First-principles data

- uncovered (110) face of molybdenum, band of the symmetric C-H stretch of CH2 bonded to C and three Mo (one mode per cell) at the reacting site before the step Et* + H* → C2H6 (earlier: C2H6 dissociates at a bond to H), cell area 1.1 nm²: r²SCAN+rVV10 (remark: not checked against measurements) infrared band strength per cell for out-of-plane polarisation 0.0 km/mol
- amorphous In-Ga-Zn oxide (In:Ga:Zn = 3:2:1), O atom (bonded to 1 In and 2 Ga at 1.83 to 2.10 Å), defect-free, quenched sample 4: LAK on r²SCAN geometries (remark: such values missed their lab check; a learned potential made the glass) ¹⁷O C_Q 4.43 MHz
- hydroxylated monoclinic (-111) HfO2 with surface densities of 2.3 × 10¹⁴ cm⁻² terminal OH, 2.3 × 10¹⁴ cm⁻² bridging OH and 2.3 × 10¹⁴ cm⁻² H2O, surface O atom (bonded to 2 H and Hf; donating an H bond to O; 0.3 Å below the adsorbate-free surface's top heavy atom) beside reacted HBr (split into Br (on Hf) and H (on O)), adsorption density 0.76 nm⁻²: HSE06 ΔSCF on r²SCAN+rVV10 geometries (remark: its lab check passed, but had no case like this; other products may be lower) O 1s BE (vs. E_vac of the adsorbate-free surface, one-point calibration to experiment) 538.44 eV, O 1s binding energy shift relative to the substrate peak 3.71 eV
- amorphous InGaZnO_x (In/Ga/Zn molar ratio 2/1/3), H atom (neighbours In at 1.79 Å (which has 5 O); nearest O at 2.84 and 2.88 Å) at an O vacancy holding one H (charge -1; as H on metal; the missing O was bonded to 3 In; nearest metals In at 2.1 Å, In at 2.6 Å, In at 2.6 Å, Ga at 2.6 Å and Ga at 3.1 Å): LAK on r²SCAN geometries (remark: such values missed their lab check, which had only other elements; a learned potential made the glass; the structure isn't a minimum in HSE06; it may ionize in a larger cell; metals trap two of the electrons, and in HSE06 such forms are almost never as stable as charge +1) C_Q(²H) 0.053 MHz, asymmetry parameter η of the electric field gradient tensor 0.01
- reaction Rh(EtCp)(CO)2* + O* → Rh(CO)2* + cyclo[C(CH2CH3)(O)CHCHCHCH]* on Rh(111) precovered with 7.6 O per nm², surface cell area 1.57 nm²: rev-vdW-DF2 (remark: this method missed its lab check on clean surfaces' barriers; the layer rearranges into a higher form than its reference, and a lower one may exist; the layer has a lower arrangement that the search missed; the barrier may be too high, as the path starts above the reactants' lowest state; the search may have missed a lower arrangement of the layer; the path may rise further; the barrier may be too low, as DFT didn't follow the whole path; a lower path may have been missed; only an estimate, as no saddle converged) E_a relative to separately adsorbed reactants 2.96 eV
- gaseous LaEt2(OH)⁻, doublet, anion of: diethyl(hydroxo)lanthanum: ωB97X-D3(BJ) La Hirshfeld charge 0.18 e, least positive Hirshfeld charge on one ethyl ligand -0.41 e, most positive Hirshfeld charge on one ethyl ligand -0.39 e, Hirshfeld charge on the hydroxyl group -0.38 e, Hirshfeld spin population on the La atom 0.91, lowest Hirshfeld spin population on one ethyl ligand 0.02
- MgZnO2 (space group 26, Pmc2₁) with an Ga concentration of 6.6×10²⁰ cm⁻³ on Zn sites (3.12% of them), non-SOC calculation, ordered alloy host at its undoped r2SCAN lattice constants, periodic neutral impurity array: r²SCAN (remark: not checked against measurements) dopant scattering strength for electrons 0.78 eV from the band edge at scattering vector 0.56 Å⁻¹, as rms matrix element times cell volume 90 eV Å³
- amorphous In-Ga-Zn oxide (In:Ga:Zn = 3:1:1), O atom (neighbours In at 2.01 Å (which has 4 O), In at 2.14 Å (5 O), In at 2.24 Å (6 O); 2.52 Å from the defect) at an O vacancy (charge 0; the missing O was bonded to 2 In and 1 Ga; nearest metals In at 1.6 Å, Ga at 1.7 Å, In at 2.2 Å, In at 3.1 Å and Zn at 3.5 Å), 1 eV broadening, energy scale calibrated to ZnO's measured peak: r²SCAN with half a core hole (remark: such values missed their lab check; a learned potential made the glass) leading-edge position of the O K-edge XAS at σ_abs = 0.25 Mb 530.76 eV, normalized first moment of the O K-edge XAS spectrum over 528–548 eV 538.14 eV, O K-edge XAS peak position (1st of 4 peaks) 533.9 eV, position of the 2nd of 4 oxygen K-edge absorption peaks 537.4 eV, O K-edge XAS peak energy E_peak (3rd of 4) 539.4 eV, photon energy of the 4th of 4 absorption maxima at the oxygen K edge 546.4 eV
- gaseous ZrBr, name: zirconium monobromide: G0W0@ωB97X-D3(BJ)//ωB97X-D3(BJ) (remark: not checked against measurements; a ground state's spin is unsure) IE of occupied level 1, numbered from the top with degenerate levels merged 6.9 eV, IE of occupied level 2, numbered from the top with degenerate levels merged 7.0 eV, IE of occupied level 3, numbered from the top with degenerate levels merged 10.4 eV, IE of occupied level 4, numbered from the top with degenerate levels merged 11.1 eV, IE of occupied level 5, numbered from the top with degenerate levels merged 22.8 eV, IE of occupied level 6, numbered from the top with degenerate levels merged 35.6 eV
- monoclinic HfO2(001) film with Ti3AlC(001) top and bottom electrodes, C atom (bonded to 5 Ti at 2.02 to 2.09 Å and 1 Al at 2.07 Å; bonded to the added Al; 2.1 Å into the electrode from the electrode's outer plane) at Al on Ti's site (in the electrode's outer plane) in a stack: LAK ΔSCF on r²SCAN geometries (remark: atoms' shifts narrowly missed their lab check; one small model of the interface; the stack's own moments are left out) C 1s core-electron binding energy (CEBE) from the Fermi level, with one-line calibration to experiment 282.04 eV, C 1s XPS chemical shift from the mean line of the electrode interior in the defect-free stack 0.04 eV
- fcc Ir Σ3(112)[1-10] symmetric tilt GB with W solute, solute in place of Ir, solute density per area 1.38 nm⁻²: r²SCAN + Landauer transport (remark: this method missed its lab check on pure metals' clean boundaries; the solute hardly binds there; the solute's site lies off the boundary plane; may not be converged) impurity-induced excess boundary resistance (resistance × area) 0.056 fΩ m², RA 0.631 fΩ m², mean reflection coefficient for electrons 55.7 %, Landauer conductance per unit cross-sectional area 0.8828 ×10¹⁵ S/m²
- OH-terminated amorphous InGaZnO4 (6.9 OH nm⁻²), band of the bend of CH bonded to two C and O (mixed with the umbrella of CH3 bonded to C; 2 modes per cell) at the reacting site before the step O-AlMe(OiPr)* + H2O → O-Al(OH)(OiPr)* + CH4 (earlier: AlMe2(OiPr) monomer binds at O-H and loses Me as CH4), cell area 1.2 nm²: r²SCAN+rVV10 (remark: such values missed their lab check in r2SCAN+rVV10; one small patch, and a learned potential made the glass) intensity-weighted band center in the harmonic approximation 1374 1/cm, vibrational wavenumber in the harmonic approximation with hydrogen exchanged for deuterium 1063 1/cm
- gaseous Si(OH)(OtBu)3, name: tris(tert-butoxy)(hydroxy)silane: binary-encounter-Bethe (BEB) theory on G0W0 levels//ωB97X-D3(BJ) (remark: not checked against measurements) energy of the electron-impact ionisation cross-section maximum 78 eV
- α-Al2O3, Si-N pair (Si_Al–N_O), charge -1, spin 1/2, about C1 symmetry, nucleus: N with 1 Si at 1.68 Å and 3 Al at 1.85 to 1.96 Å, part of the defect, 1.68 Å from the atom with the most spin: DD-PBE0 on HSE06 geometries (remark: this charge is never the stable one) isotropic part of the nitrogen-14 hyperfine tensor 20.0 MHz, dipolar hyperfine coupling T of ¹⁴N (A∥ = A_iso + 2T) 2.42 MHz, quadrupolar coupling constant C_Q for nitrogen-14 1.03 MHz, ∫(ρ↑ − ρ↓) dV over the atom's Voronoi cell 0.042 electrons
- Si-Si bond cleavage in the anion Si(OH)3-SiH2BH3⁻ by OH⁻ in aqueous solution (B-doped Si cluster model), 3 additional explicit water molecules, 1 M etchant, associative mechanism: ωB97M-V/C-PCM//B3LYP-D4 (remark: this method missed its lab check; continuum solvation is poor at so high a charge) effective activation Gibbs energy at 25 °C (maximum rise above the lowest preceding minimum, reactants included) 74.3 kJ mol⁻¹, common logarithm of the transition-state theory (TST) rate per bond per second in 1 molar etchant at 25 °C -0.2
- amorphous InGaZnO_x (In/Ga/Zn molar ratio 2/3/1), Zn atom (neighbours O at 1.92, 1.99, 2.05 and 2.45 Å; H at 1.72 Å; nearest metal Ga at 2.99 Å; 1.72 Å from the defect) at an O vacancy holding one H (charge 0; as H on metal; the missing O was bonded to 2 In, 1 Ga and 1 Zn; nearest metals In at 2.0 Å, Zn at 2.2 Å, Ga at 2.4 Å, In at 2.9 Å and Ga at 3.5 Å): HSE06 on r²SCAN geometries (remark: a learned potential made the glass; it may ionize in a larger cell; this form is never the stable one in HSE06) N_s↑ − N_s↓ in the atom's PAW sphere 0.003 electrons, p spin population ρ_p inside the atom's PAW sphere 0.005 electrons, net spin of d character in the atom's projector augmented-wave sphere 0.004 electrons